Simulation summary

crystal & space group & system & functional & result \\
\hline
YNiB2 & Amm2 & +0.75% uniaxial strain along [100] & r2SCAN+rVV10 & density of states within about 0.2 eV of the Fermi level 0.567 states/eV per atom; mean Fermi velocity 2.839 10⁵ m/s; energy relative to the unstrained cell 0.443 meV/atom; uniaxial stress, positive in tension 1.277 GPa \\
CdSc4C2S & P-6m2 & on the lattice of MgSc4C2S & r²SCAN & density of states within about 0.2 eV of the Fermi level 0.486 states/eV per atom \\
TiMo2Si2C5 & R3m & -2% biaxial strain in the (0001) plane & PBEsol & density of states within about 0.2 eV of the Fermi level 0.442 states/eV per atom; energy relative to the unstrained cell 11.23 meV/atom; mean in-plane stress, positive in tension -7.739 GPa \\
CoGa2Al6 & P-62m, no. 189 & - & LDA & density of states within about 0.2 eV of the Fermi level 0.259 states/eV per atom \\